With HSE06 (partly with r2SCAN force constants) + T-matrix and Boltzmann transport, we obtain for Cd on Ga's site in beta-Ga2O3 in C2/m (octahedral Ga site, charge -1, no free-carrier scattering, 1e20 defects/cm³, 300 K, relaxation-time approximation) (remark: the same calculation in r2SCAN missed its lab check on dopants that give free carriers; the defect's scattering is probably a little low) a phonon frequency f_50 at 50% of the accumulated κph of 2.1 THz and a phonon MFP at 50% thermal conductivity accumulation of 71 nm.
With r2SCAN + one-dimensional multiphonon theory with HSE06 coupling, we obtain for Ir replacing In (Ir_In) in bixbyite In2O3 in Ia-3 (on the In site with 6 O neighbours at a mean 2.18 Å, net spin 2 μB at charge +2 and 1 μB at charge +1) (remark: from an extrapolated curve; other routes probably dominate; such values missed their lab check badly, and real capture can be far faster) a direct NMP electron capture cross section, 300 K, charge state +2 of 8.8e-15 cm².